DFT results

Compound & Symmetry & System & Method & Remark & Result \\
\hline
LuHI2 & P63/mmc & - & rev-vdW-DF2+SOC & - & reciprocal of the direction-averaged inverse hole effective mass 1.191 mₑ \\
CH3N3O2S & P-1 & uniaxial strain ∥ [001]: +3%, transverse dimensions constant & r2SCAN+rVV10 & - & reciprocal of the direction-averaged inverse hole effective mass 5.309 mₑ; total energy per atom referenced to zero strain 0.584 meV atom⁻¹; uniaxial stress (+ tensile, − compressive) 0.512 GPa \\
Ba2BiPO6 & Fm-3m & - & PBEsol & doubtful & reciprocal of the direction-averaged inverse hole effective mass 1.046 mₑ \\
SrLaGaO4 & I4mm & - & r2SCAN & - & reciprocal of the direction-averaged inverse hole effective mass 2.298 mₑ \\
Pb4ZnSeTe4 & I4/mmm & - & SCAN+rVV10 & - & reciprocal of the direction-averaged inverse hole effective mass 0.159 mₑ \\
RbMgCuTe2 & I-4m2 & uniaxial strain ∥ [110]: +3% & PBEsol & doubtful & reciprocal of the direction-averaged inverse hole effective mass 0.514 mₑ \\
Sr2HFBr2 & P-4m2 & fixed Ba2HFBr2 cell & PBEsol & doubtful & reciprocal of the direction-averaged inverse hole effective mass 1.267 mₑ \\
B6P5As & Cm & +2.25% shear strain between [001] and [010] & BEEF-vdW & - & reciprocal of the direction-averaged inverse hole effective mass 0.281 mₑ \\
BaGa2HfO6 & R-3 & - & rSCAN & - & reciprocal of the direction-averaged inverse hole effective mass 1.801 mₑ \\
La2ZnPtO6 & C2/m & - & PBEsol & - & reciprocal of the direction-averaged inverse hole effective mass 1.707 mₑ \\
Th2ZrO6 & P-3m1 & - & PBEsol & doubtful & reciprocal of the direction-averaged inverse hole effective mass 1.768 mₑ \\
WSnO4 & Pnna & +4.5% shear strain between [001] and [100] & r2SCAN & - & reciprocal of the direction-averaged inverse hole effective mass 1.655 mₑ; total energy per atom referenced to zero strain 2.830 meV atom⁻¹; shear stress 1.508 GPa \\
Cu2HgTiS4 & I-42m & uniaxial strain ∥ [100]: +0.75% & r2SCAN & doubtful & reciprocal of the direction-averaged inverse hole effective mass 0.971 mₑ \\
Ag2ZnSiSe2Te2 & C2 & - & r2SCAN & doubtful & reciprocal of the direction-averaged inverse hole effective mass 0.275 mₑ \\
In2GaAl2As5 & I-4m2 & - & PBEsol & - & reciprocal of the direction-averaged inverse hole effective mass 0.096 mₑ; Hill-averaged shear modulus GH 33.73 GPa; polycrystalline Young's modulus (Hill) 86.17 GPa; second-order elastic constant C11 117.1 GPa; second-order elastic constant C12 27.49 GPa \\
InGa4P3Sb2 & Imm2 & - & r2SCAN & doubtful & reciprocal of the direction-averaged inverse hole effective mass 0.122 mₑ \\